Computed values

Calculations on Cr on Si's site in Si2N2O in Cmc21 (net spin 1 μB at charge +1 and 2 μB at charge 0) with r2SCAN (remark: such values missed their lab check) yield a free-to-bound emission linewidth at 0 K (electron capture in charge state +1) of 0.59 eV.

With DD-r2SCAN, we obtain for a substitutional Ge impurity at the Al site next to an O vacancy in corundum (Al2O3) (net spin 0 μB at charge +1 and 1 μB at charge 0) (remark: such values missed their lab check) a free-to-bound emission linewidth at 0 K (electron capture in charge state +1) of 0.71 eV and a PL band width W(0 K) for hole capture by the 0 state of 0.72 eV.

Calculations on Se on As's site next to a vacancy of As in zinc-blende GaAs in F-43m (net spin 1 μB at charge -1 and 0 μB at charge -2, in a metastable form at charge -1) with HISS (remark: one charge is never the lowest (negative U); the same atoms are lower as another defect; it has rearranged away from the named sites; such values missed their lab check) yield a free-to-bound emission linewidth at 0 K (electron capture in charge state -1) of 0.19 eV and a PL band width W(0 K) for hole capture by the -2 state of 0.09 eV.

With HISS, we obtain for Hf on Y's site in cubic Y2O3 in Ia-3 (on the Y site with 6 O neighbours at a mean 2.28 Å, net spin 1 μB at charge 0 and 0 μB at charge -1, in a metastable form at charge 0) (remark: a lower electronic state was found; the host also self-traps holes; such values missed their lab check) a PL band width W(0 K) for hole capture by the -1 state of 0.47 eV.

Calculations on Al on Hf's site next to a vacancy of O in monoclinic HfO2 in P21/c (on the O site with 4 Hf neighbours at a mean 2.20 Å, net spin 1 μB at charge 0 and 0 μB at charge -1, in a metastable form at charge 0) with DD-r2SCAN (remark: the host also self-traps holes; such values missed their lab check) yield a PL band width W(0 K) for hole capture by the -1 state of 0.50 eV.

With HISS, we obtain for a substitutional P impurity at the Si site next to a C vacancy in 4H-CSi (on the quasi-cubic site of C and the quasi-cubic site of Si, net spin 1 μB at charge +2 and 0 μB at charge +1, in a metastable form at charge +1) (remark: such values missed their lab check) a free-to-bound emission linewidth at 0 K (electron capture in charge state +2) of 0.40 eV and a PL band width W(0 K) for hole capture by the +1 state of 0.41 eV.

Calculations on the H interstitial in Cu2O in Pn-3m, #224 (net spin 1 μB at charge 0 and 0 μB at charge -1, in a metastable form at charge -1) with HISS (remark: such values missed their lab check) yield a free-to-bound emission linewidth at 0 K (electron capture in charge state 0) of 0.17 eV and a PL band width W(0 K) for hole capture by the -1 state of 0.19 eV.

With HSE06, we obtain for a substitutional C impurity next to the Cl interstitial in Si (net spin 1 μB at charge 0 and 0 μB at charge -1, in a metastable form at charge 0) (remark: it has rearranged away from the named sites; such values missed their lab check) a PL band width W(0 K) for hole capture by the -1 state of 0.11 eV.

With DD-r2SCAN, we obtain for a substitutional Mg impurity at the Ga site next to a Ga vacancy in GaN (net spin 3 μB at charge -1 and 2 μB at charge -2) (remark: the spin is unsure; the pair isn't bound at some charges; such values missed their lab check) a free-to-bound emission linewidth at 0 K (electron capture in charge state -1) of 0.39 eV and a PL band width W(0 K) for hole capture by the -2 state of 0.33 eV.

With r2SCAN, we obtain for Re on Ga's site in β-Ga2O3 in C2/m (on the Ga site with 6 O neighbours at a mean 2.00 Å, net spin 2 μB at charge +2 and 3 μB at charge +1) (remark: such values missed their lab check) a free-to-bound emission linewidth at 0 K (electron capture in charge state +2) of 0.55 eV.

Calculations on a substitutional Cl impurity at the N site in AlN (net spin 1 μB at charge +1 and 0 μB at charge 0, in a metastable form at charge 0) with DD-r2SCAN (remark: such values missed their lab check) yield a PL band width W(0 K) for hole capture by the 0 state of 0.71 eV.

Calculations on Sn on La's site in hexagonal La2O3 in P-3m1 (net spin 0 μB at charge -1 and 1 μB at charge -2, in a metastable form at charge -1) with DD-r2SCAN (remark: one charge is never the lowest (negative U); one vibration describes it poorly; the host also self-traps holes; such values missed their lab check) yield a PL band width W(0 K) for hole capture by the -2 state of 0.39 eV.

Calculations on interstitial F in alpha-quartz SiO2 in P3221 (net spin 0 μB at charge +1 and 1 μB at charge 0, in a metastable form at charge 0) with DD-r2SCAN (remark: the same atoms are lower as another defect; a lower electronic state was found; such values missed their lab check) yield a free-to-bound emission linewidth at 0 K (electron capture in charge state +1) of 1.69 eV.

Calculations on the N interstitial in ordered Hf0.5Zr0.5O2 in Pc, #7 (net spin 1 μB at charge -2 and 0 μB at charge -3) with DD-r2SCAN (remark: one charge is never the lowest (negative U); the same atoms are lower as another defect; such values missed their lab check) yield a free-to-bound emission linewidth at 0 K (electron capture in charge state -2) of 0.60 eV.

With DD-r2SCAN, we obtain for a substitutional Hg impurity at the In site in c-In2O3 (on the In site with 6 O neighbours at a mean 2.19 Å, net spin 1 μB at charge 0 and 0 μB at charge -1) (remark: the host also self-traps holes; such values missed their lab check) a PL band width W(0 K) for hole capture by the -1 state of 0.42 eV.

Calculations on Ge on C's site next to Mg on C's site in C in Fd-3m (net spin 1 μB at charge -1 and 0 μB at charge -2) with r2SCAN (remark: it has rearranged away from the named sites; the pair isn't bound at some charges; one charge would lose its carrier to a band; such values missed their lab check) yield a PL band width W(0 K) for hole capture by the -2 state of 0.32 eV.